Simulation summary

Crystal, Method, "Shortest interfacial C–Ru bond, adsorbate C to surface Ru [Å]", Longest carbon-hydrogen bond length in the adsorbate [Å], Longest intra-adsorbate C-C bond length [Å]
CH2CCH2 adsorbed on the Ru (0001) facet, rev-vdW-DF2, 2.04, 1.13, 1.45